First-principles data

rhombohedral Na2CsAs (No. 160) by HSE06 => formation energy per atom -0.4 eV/atom